DFT results

According to hybrid DFT (HSE06), Mg2TiO4 [R3m] has a computed min. direct gap of 4.54 eV.
According to DFT (r2SCAN), Ti3Ni4Sb4 [I-42m, tetragonal] has an enthalpy of formation of -0.6 eV/atom.